Compound & System & Functional & Remark & Site-to-site 1σ variation in the initial-state O 1s CLS for 32 sites, each an average over O within 4 Å of the defect, relative to the same atoms without the defect [eV] \\
\hline
a-InGaZnO (In:Ga:Zn = 2:3:1) & interstitial H (charge -1) & r²SCAN & not checked against measurements; a learned potential made the glass; with the core hole its sign may differ; some sites aren't minima in HSE06; some sites include a lasting rearrangement of the glass; most sites probably have a lower form & 0.10 \\